Simulation summary

Mo(CO)6 adsorbed on a full inhibitor layer of butanoic acid (bound by nPrCOOH + OH* → C4H7O2* + H2O; 3.4 per nm²), less one molecule per cell, on amorphous SiO2 with 4.1 OH per nm² (1.45 nm² cell) was studied in ωB97M-V//r2SCAN+rVV10 (remark: not checked against measurements; one patch of a glass that a learned potential made; the slab has a lower form), where its molecular ΔE<sub>ads</sub> (negative for binding) equals -0.73 eV.

*SiCl<sub>2</sub>OH → *SiCl<sub>2</sub> + *OH on the Si-terminated (112) facet of tetragonal-phase MoSi<sub>2</sub> was studied in RPBE//rev-vdW-DF2 (remark: not checked against measurements), where its reaction energy at infinite separation of the adsorbed species equals -0.31 eV.

C substituting for Si at the coincidence interface of tetragonal WSi2(110) with Si-terminated 3C-SiC(111) (interfacial solute density of one atom per 0.71 nm², 4:9 surface cells in coincidence at 0.2°, SiC side strained by -1.7% and -2.5%) was studied in RPBE (remark: the same calculation in r2SCAN missed its lab check; an idealized interface, with no sites tried inside the SiC; a lower, rearranged form isn't counted; includes a transfer of charge that parted faces wouldn't have), where its Rice-Wang strengthening energy per solute atom (positive = strengthening, negative = embrittling), solute remaining on the SiC surface equals -0.49 eV.

Si on the Ni site at the (101) twin boundary in MnP-type NiSi (antisite atoms at a planar density of 1 per 1.01 nm²) was studied in RPBE (remark: not checked against measurements; the fracture surfaces are metastable), where its Rice-Wang strengthening energy per antisite atom (positive = strengthening, negative = embrittling), antisite atom remaining in its as-cleaved surface site equals -0.69 eV.